Simulation summary

| Formula | Space group | Theory | Result |
|---|---|---|---|
| La3BiO7 | Cmcm, No. 63 | DFT (r2SCAN) | rms vibrational amplitude of lanthanum along a single axis at T = 0 K 0.033 Å; rms vibrational amplitude of bismuth along a single axis at T = 0 K 0.026 Å; rms vibrational amplitude of oxygen along a single axis at T = 0 K 0.061 Å |
| MgScCrS4 | Imma | DFT (r2SCAN) | rms vibrational amplitude of magnesium along a single axis at T = 0 K 0.057 Å; rms vibrational amplitude of scandium along a single axis at T = 0 K 0.048 Å; rms vibrational amplitude of chromium along a single axis at T = 0 K 0.043 Å; rms vibrational amplitude of sulfur along a single axis at T = 0 K 0.050 Å |
| barium thiosilicate | Pnma, No. 62 | r2SCAN+rVV10 | rms vibrational amplitude of barium along a single axis at T = 0 K 0.044 Å; rms vibrational amplitude of silicon along a single axis at T = 0 K 0.048 Å; rms vibrational amplitude of sulfur along a single axis at T = 0 K 0.060 Å |
| ordered Ba0.5Sr0.5AgP | P-3m1, No. 164 | r2SCAN+rVV10 | rms vibrational amplitude of barium along a single axis at T = 0 K 0.039 Å; rms vibrational amplitude of strontium along a single axis at T = 0 K 0.043 Å; rms vibrational amplitude of silver along a single axis at T = 0 K 0.043 Å; rms vibrational amplitude of phosphorus along a single axis at T = 0 K 0.055 Å |
| Ag2BeSnS4 | I-42m, No. 121 | DFT (r2SCAN) | rms vibrational amplitude of silver along a single axis at T = 0 K 0.057 Å; rms vibrational amplitude of beryllium along a single axis at T = 0 K 0.071 Å; rms vibrational amplitude of tin along a single axis at T = 0 K 0.039 Å; rms vibrational amplitude of sulfur along a single axis at T = 0 K 0.053 Å |
| ordered Mg0.5Zn0.5Te | P-4m2, No. 115 | r2SCAN+rVV10 | rms vibrational amplitude of magnesium along a single axis at T = 0 K 0.062 Å; rms vibrational amplitude of zinc along a single axis at T = 0 K 0.052 Å; rms vibrational amplitude of tellurium along a single axis at T = 0 K 0.042 Å |
| Sr2HfMoO6 | P21/c, No. 14 | r2SCAN+U | rms vibrational amplitude of strontium along a single axis at T = 0 K 0.041 Å; rms vibrational amplitude of hafnium along a single axis at T = 0 K 0.027 Å; rms vibrational amplitude of molybdenum along a single axis at T = 0 K 0.030 Å; rms vibrational amplitude of oxygen along a single axis at T = 0 K 0.059 Å |
| ScGaAl2S6 | C2/c, No. 15 | DFT (r2SCAN) | rms vibrational amplitude of scandium along a single axis at T = 0 K 0.049 Å; rms vibrational amplitude of gallium along a single axis at T = 0 K 0.053 Å; rms vibrational amplitude of aluminum along a single axis at T = 0 K 0.052 Å; rms vibrational amplitude of sulfur along a single axis at T = 0 K 0.054 Å |
| RbTmO2 | R-3m, No. 166 | DFT (r2SCAN) | rms vibrational amplitude of rubidium along a single axis at T = 0 K 0.046 Å; rms vibrational amplitude of thulium along a single axis at T = 0 K 0.029 Å; rms vibrational amplitude of oxygen along a single axis at T = 0 K 0.056 Å |
| Sr3Fe2O5Cl2 | I4/mmm, No. 139 | r2SCAN+U | rms vibrational amplitude of strontium along a single axis at T = 0 K 0.043 Å; rms vibrational amplitude of iron along a single axis at T = 0 K 0.038 Å; rms vibrational amplitude of oxygen along a single axis at T = 0 K 0.061 Å; rms vibrational amplitude of chlorine along a single axis at T = 0 K 0.056 Å |
| MgCoGe2O6 | P-1, No. 2 | r2SCAN+U | rms vibrational amplitude of magnesium along a single axis at T = 0 K 0.051 Å; rms vibrational amplitude of cobalt along a single axis at T = 0 K 0.040 Å; rms vibrational amplitude of germanium along a single axis at T = 0 K 0.034 Å; rms vibrational amplitude of oxygen along a single axis at T = 0 K 0.054 Å |
| Ba2SnS3F2 | Pnma, No. 62 | DFT (r2SCAN) | rms vibrational amplitude of barium along a single axis at T = 0 K 0.038 Å; rms vibrational amplitude of tin along a single axis at T = 0 K 0.039 Å; rms vibrational amplitude of sulfur along a single axis at T = 0 K 0.056 Å; rms vibrational amplitude of fluorine along a single axis at T = 0 K 0.067 Å |
| BaGeSiS4 | P21/m | r2SCAN+rVV10 | rms vibrational amplitude of barium along a single axis at T = 0 K 0.043 Å; rms vibrational amplitude of germanium along a single axis at T = 0 K 0.048 Å; rms vibrational amplitude of silicon along a single axis at T = 0 K 0.050 Å; rms vibrational amplitude of sulfur along a single axis at T = 0 K 0.057 Å |
| KPrS2 | R-3m, No. 166 | r2SCAN+rVV10 | rms vibrational amplitude of potassium along a single axis at T = 0 K 0.061 Å; rms vibrational amplitude of praseodymium along a single axis at T = 0 K 0.036 Å; rms vibrational amplitude of sulfur along a single axis at T = 0 K 0.053 Å |
| Ba2ZnPN | P21/m, No. 11 | r2SCAN+rVV10 | rms vibrational amplitude of barium along a single axis at T = 0 K 0.040 Å; rms vibrational amplitude of zinc along a single axis at T = 0 K 0.045 Å; rms vibrational amplitude of phosphorus along a single axis at T = 0 K 0.056 Å; rms vibrational amplitude of nitrogen along a single axis at T = 0 K 0.067 Å |
| KCaBe2(BO3)2F | P-31c, No. 163 | DFT (r2SCAN) | rms vibrational amplitude of potassium along a single axis at T = 0 K 0.055 Å; rms vibrational amplitude of calcium along a single axis at T = 0 K 0.048 Å; rms vibrational amplitude of beryllium along a single axis at T = 0 K 0.060 Å; rms vibrational amplitude of boron along a single axis at T = 0 K 0.052 Å; rms vibrational amplitude of oxygen along a single axis at T = 0 K 0.057 Å; rms vibrational amplitude of fluorine along a single axis at T = 0 K 0.064 Å |
| dysprosium tungstate | C2/c, No. 15 | DFT (r2SCAN) | rms vibrational amplitude of dysprosium along a single axis at T = 0 K 0.031 Å; rms vibrational amplitude of tungsten along a single axis at T = 0 K 0.030 Å; rms vibrational amplitude of oxygen along a single axis at T = 0 K 0.058 Å |
| niobium indium carbide MAX phase | - | DFT (r2SCAN) | rms vibrational amplitude of niobium along a single axis at T = 0 K 0.032 Å; rms vibrational amplitude of indium along a single axis at T = 0 K 0.037 Å; rms vibrational amplitude of carbon along a single axis at T = 0 K 0.052 Å |
| pyrochlore calcium pyrotantalate | - | DFT (r2SCAN) | rms vibrational amplitude of calcium along a single axis at T = 0 K 0.054 Å; rms vibrational amplitude of tantalum along a single axis at T = 0 K 0.028 Å; rms vibrational amplitude of oxygen along a single axis at T = 0 K 0.056 Å |
| orthorhombic copper(II) sulfide | - | DFT (r2SCAN) | rms vibrational amplitude of copper along a single axis at T = 0 K 0.055 Å; rms vibrational amplitude of sulfur along a single axis at T = 0 K 0.051 Å |
| sarcopside ferrous phosphate | P21/c, No. 14 | r2SCAN+U | rms vibrational amplitude of iron along a single axis at T = 0 K 0.043 Å; rms vibrational amplitude of phosphorus along a single axis at T = 0 K 0.040 Å; rms vibrational amplitude of oxygen along a single axis at T = 0 K 0.057 Å |
| La4Ge3 | I-43d, No. 220 | DFT (r2SCAN) | rms vibrational amplitude of lanthanum along a single axis at T = 0 K 0.039 Å; rms vibrational amplitude of germanium along a single axis at T = 0 K 0.046 Å |
| U4FeGa12 | Im-3m, No. 229 | DFT (r2SCAN) | rms vibrational amplitude of uranium along a single axis at T = 0 K 0.028 Å; rms vibrational amplitude of iron along a single axis at T = 0 K 0.043 Å; rms vibrational amplitude of gallium along a single axis at T = 0 K 0.043 Å |
| Ca4GeSe5 | I4, No. 79 | r2SCAN+rVV10 | rms vibrational amplitude of calcium along a single axis at T = 0 K 0.052 Å; rms vibrational amplitude of germanium along a single axis at T = 0 K 0.054 Å; rms vibrational amplitude of selenium along a single axis at T = 0 K 0.044 Å |